Simulation summary

Task: estimate the r2SCAN meta-GGA result for an O atom (bonded to 2 In and 2 Ga; 3.33 Å from the defect) at an O vacancy (charge +2; the missing O was bonded to 1 In and 2 Ga; nearest metals In at 2.2 Å, Ga at 2.4 Å, Ga at 2.8 Å, Ga at 2.9 Å and Zn at 3.0 Å) in non-crystalline In–Ga–Zn oxide with [In]:[Ga]:[Zn] = 1:3:2 (remark: such values missed their lab check; a learned potential made the glass).
Answer: quadrupole coupling C_Q of ¹⁷O 3.10 MHz and field-gradient asymmetry η 0.25